How well do first-principles methods describe NpBr3 (Cmcm)?

### Density
| source | value | notes |
|---|---|---|
| r²SCAN+rVV10 | 6.64 g/cm³ | calculated |
| experiment | 6.62 g/cm³ | β, PuBr3 type |